formula  space group  case  theory  remark  Hf-177 isotropic HFCC [MHz]  ¹⁷⁷Hf anisotropic hyperfine parameter b (A∥ = a + 2b) [MHz]
monoclinic HfO2  -  S-Ti pair (S_O–Ti_Hf), charge -1, spin 1/2, on the O site with 3 Hf at a mean 2.08 Å, about C1 symmetry, nucleus: Hf with 6 O at 2.04 to 2.29 Å and 1 S at 2.49 Å, 3.95 Å from the atom with the most spin  PBEsol on HSE06 geometries  hardly checked against measurements for such a metal; the isotropic part lacks core polarization  8.53  0.67
HfZrO4  Pc  F on O's site next to F on O's site, polar orthorhombic phase, Hf and Zr in alternate (001) planes, charge -1, spin 1/2, on the O site with 1 Hf and 2 Zr at a mean 2.11 Å and the O site with 1 Hf and 2 Zr at a mean 2.11 Å, about C1 symmetry, nucleus: Hf with 7 O at 2.04 to 2.26 Å, 5.79 Å from the atom with the most spin  HSE06  hardly checked against measurements for such a metal; this charge is never the stable one; the isotropic part lacks core polarization  17.9  0.48